| Compound | Space group | Case | Method | Result |
|---|---|---|---|---|
| TlTi3 | I4/mmm | - | r2SCAN | maximum local magnetic moment 0.81 μ_B; μ_0M_s 0.00 T; absolute value of the spin polarization at E_F 0.00 % |
| AlCuGeTe4 | I-4 | - | HSE06 | computed VBM–CBM gap 0.8 eV |
| A-site-ordered perovskite Cr4Cu3YO12 | - | u: 9.0, double counting: following, bands: pbesol, kelvin: 600 | PBEsol+DMFT at 600 K with U = 9 eV | minimum of the magnetic-ion character at the VBM and at the CBM (DMFT, 0 if gapless or if the gap is set by a wide band) 0.00 % |
| ZnHf2(105) | I4/mmm | - | r2SCAN | electron work function 4.0 eV |
| CaBeO2 | P3121 | - | G0W0@r2SCAN | computed difference between the direct and fundamental G0W0 band gaps without excitonic effects 0.23 eV |
| SrV2O5 | Pmmn | start: r²SCAN | spin-polarised G0W0@r2SCAN (with r2SCAN+U's spin-orbit coupling added) | G0W0 quasiparticle band gap including spin-orbit coupling (r2SCAN starting point) 2.54 eV; exchange splitting of the conduction band edge from G0W0 on top of r2SCAN including spin-orbit coupling 0.00 eV; onset of unoccupied d states measured from the conduction band bottom (G0W0+SOC, r2SCAN starting point) 0.00 eV |
| AgTlTe | Pnma | - | HSE06 | magnetic moment 0.0 μ_B/atom |
| CuGeON | Pmc21 | - | r2SCAN | magnetic moment 0.0 μ_B/atom |
| ZrIrSi | Pnma | (112) surface | r2SCAN | surface energy γ 2.1 J/m2 |
| Co2(PO4)(OH) | Pnnm | - | r2SCAN+U+rVV10 | cell volume per atom 11 A^3/atom |
| GaSiO3 | P1 | - | r2SCAN | cell volume per atom 15 A^3/atom |
| defect chalcopyrite CdGa2Se4 | I-4 | - | r2SCAN | reaction energy for release of solid selenium 0.95 eV per Se atom; weight loss as selenium in the first decomposition step 13.9 % |